{"formula": "gallium nitride", "case": "platinum interstitial (Pt_i), most favourable atomic arrangement for each defect charge", "xc": "hybrid DFT (HSE06)", "remark": "not checked against measurements", "relaxation volume ΔV_rel of the 0 charge state [Å³]": 22.8, "strain derivative of the formation energy in charge state 0 under tensile biaxial strain in the (001) plane [meV/%]": -475, "strain derivative of the defect formation energy for uniaxial stress along [100] (tensile strain positive), charge state 0, minimum over defect orientations [meV/%]": -192, "dE_f/dε for uniaxial stress ∥ [100] (ε > 0 in tension, q = 0, max. over orientations) [meV/%]": -101}
{"formula": "ruthenium", "case": "substitutional aluminum (Al_Ru)", "xc": "RPBE", "remark": "the same calculation in PBEsol missed its lab check", "relaxation volume [Å³]": 0.7, "dE_f/dε for biaxial strain in the (001) plane, tension positive [meV/%]": 10, "strain derivative of the defect formation energy under uniaxial tension along [100] [meV/%]": 4}
{"formula": "InGaZnO4", "sg": "P2/m", "case": "Sn on Ga's site next to a vacancy of Zn, with its cations ordered, in its lowest form at each charge", "xc": "hybrid DFT (HSE06)", "remark": "not checked against measurements", "trace of the relaxation volume tensor for q = -1, E_F at the VBM [Å³]": 6.9, "defect relaxation volume in charge state -1 at E_F = E_CBM [Å³]": 3.2, "slope of defect formation energy vs. (001) biaxial tensile strain, charge state -1, Fermi level at VBM [meV/%]": -137, "∂E_form/∂ε for [100] uniaxial loading with free lateral relaxation, tensile strain positive, charge -1, Fermi energy at the VBM [meV/%]": -45}
{"formula": "B31 nickel monosilicide", "case": "tin dopant on a nickel site adjacent to a nickel vacancy (Sn_Ni–V_Ni), in the energetically most favorable arrangement on its migration route", "xc": "DFT-PBEsol", "remark": "a rival form or path lies close; not checked against measurements", "relaxation volume [Å³]": 9.1}
{"formula": "iridium monosilicide", "sg": "Pnma", "case": "iridium vacancy (V_Ir)", "xc": "DFT (r2SCAN)", "remark": "the crystal distorts easily, so it may depend on the cell; may depend on the cell's size", "relaxation volume in a 192-site supercell [Å³]": -4.1, "vacancy-to-nearest-Si distance [angstrom]": 2.26}
{"formula": "gallium arsenide", "case": "boron dopant on a gallium site adjacent to an oxygen dopant on an arsenic site (B_Ga–O_As), most favourable atomic arrangement for each defect charge", "xc": "DD-r2SCAN", "trace of the relaxation volume tensor for q = -1, E_F at the VBM [Å³]": -25.9, "defect relaxation volume in charge state -1 at E_F = E_CBM [Å³]": -44.1, "minimum dE_f/dε over defect orientations for biaxial tensile strain in the (001) plane, q = -1, E_F at the VBM [meV/%]": 48, "maximum dE_f/dε over defect orientations for biaxial tensile strain in the (001) plane, q = -1, E_F at the VBM [meV/%]": 320, "dE_f/dε for uniaxial stress ∥ [110] (ε > 0 in tension, q = -1, E_F = E_VBM, min. over orientations) [meV/%]": 4, "maximum strain derivative of the defect formation energy over orientations, uniaxial tension along [110], charge state -1, Fermi level at the VBM [meV/%]": 220}
{"formula": "wurtzite ZnO", "sg": "P63mc", "case": "Na on Zn's site next to a vacancy of O, in its lowest form at each charge", "xc": "DFT (r2SCAN)", "remark": "not checked against measurements", "trace of the relaxation volume tensor for q = -1, E_F at the VBM [Å³]": -4.9, "defect relaxation volume in charge state -1 at E_F = E_CBM [Å³]": -6.6, "slope of defect formation energy vs. (001) biaxial tensile strain, charge state -1, Fermi level at VBM [meV/%]": 31, "dE_f/dε for uniaxial stress ∥ [100] (ε > 0 in tension, q = -1, E_F = E_VBM, min. over orientations) [meV/%]": -3, "maximum strain derivative of the defect formation energy over orientations, uniaxial tension along [100], charge state -1, Fermi level at the VBM [meV/%]": 32}
{"formula": "CoSi2", "sg": "Fm-3m", "case": "interstitial Zn", "xc": "DFT (r2SCAN)", "relaxation volume in a 192-site supercell [Å³]": 9.5, "shortest defect–Si distance [angstrom]": 2.48, "Q_Bader(Zn), defect atom [e]": 0.45}
{"formula": "diamond cubic Si", "sg": "Fd-3m", "case": "Sn on Si's site next to interstitial C, in its lowest form at each charge", "xc": "hybrid DFT (HSE06)", "relaxation volume ΔV_rel of the 0 charge state [Å³]": 19.2, "lower bound over defect orientations of the formation energy change per unit tensile biaxial strain in the (001) plane, defect charge 0 [meV/%]": -236, "largest (most positive or least negative) strain derivative of the formation energy among defect orientations, (001) biaxial tension, q = 0 [meV/%]": 29, "strain derivative of the defect formation energy for uniaxial stress along [110] (tensile strain positive), charge state 0, minimum over defect orientations [meV/%]": -146, "dE_f/dε for uniaxial stress ∥ [110] (ε > 0 in tension, q = 0, max. over orientations) [meV/%]": 65}
{"formula": "monoclinic hafnia", "sg": "P21/c", "case": "carbon dopant on an oxygen site adjacent to a titanium dopant on a hafnium site (C_O–Ti_Hf), most favourable atomic arrangement for each defect charge", "xc": "DD-r2SCAN", "remark": "not checked against measurements", "trace of the relaxation volume tensor for q = +2, E_F at the VBM [Å³]": -3.3, "defect relaxation volume in charge state +2 at E_F = E_CBM [Å³]": -0.8, "slope of defect formation energy vs. (001) biaxial tensile strain, charge state +2, Fermi level at VBM [meV/%]": 57, "∂E_form/∂ε for [100] uniaxial loading with free lateral relaxation, tensile strain positive, charge +2, Fermi energy at the VBM [meV/%]": 15}
{"formula": "cubic diamond (carbon)", "case": "substitutional sulfur (S_C), most favourable atomic arrangement for each defect charge", "xc": "DFT (r2SCAN)", "relaxation volume ΔV_rel of the 0 charge state [Å³]": 8.6, "lower bound over defect orientations of the formation energy change per unit tensile biaxial strain in the (001) plane, defect charge 0 [meV/%]": -740, "largest (most positive or least negative) strain derivative of the formation energy among defect orientations, (001) biaxial tension, q = 0 [meV/%]": -278, "strain derivative of the defect formation energy for uniaxial stress along [110] (tensile strain positive), charge state 0, minimum over defect orientations [meV/%]": -590, "dE_f/dε for uniaxial stress ∥ [110] (ε > 0 in tension, q = 0, max. over orientations) [meV/%]": -137}
{"formula": "monoclinic zirconium dioxide", "case": "nitrogen interstitial (N_i), most favourable atomic arrangement for each defect charge", "xc": "DD-r2SCAN", "remark": "not checked against measurements", "trace of the relaxation volume tensor for q = -1, E_F at the VBM [Å³]": 7.0, "defect relaxation volume in charge state -1 at E_F = E_CBM [Å³]": 6.7, "slope of defect formation energy vs. (001) biaxial tensile strain, charge state -1, Fermi level at VBM [meV/%]": -81, "∂E_form/∂ε for [100] uniaxial loading with free lateral relaxation, tensile strain positive, charge -1, Fermi energy at the VBM [meV/%]": -70}